Computed values

We ran PBEsol on Mg6Sn5Bi(001) surface (Immm, #71) (21.7 Å film) and found that its γ_surf is 0.6 J/m².
We ran EV93 on Co2Ni (I41/amd, #141) and found that its magnetic moment per atom is 1.4 Bohr magnetons per atom.
We ran HSE06 on Mg4IrCu2(0001) surface (R-3m, #166) (7.0 Å film) (remark: doubtful: it includes the strain energy of another functional's geometry) and found that its γ_surf is 0.9 J/m².
When CuAl2AsSe2(100) surface (I-4m2, #119) (9.9 Å film) is calculated with HSE06, the calculated Eg is 0.0 eV.